Crystal, Space group, Theory, Gap slope with pressure [meV/GPa], Theoretical gap slope with log volume [eV], Theoretical least direct gap slope with log volume [eV], Hydrostatic bulk modulus [GPa]
GeSb2Te4, R3m, r2SCAN+rVV10, -141, 4.31, 4.39, 30.6
Ag2SiTe3, P21/c, r2SCAN+rVV10, -80.8, 2.82, 0.31, 34.9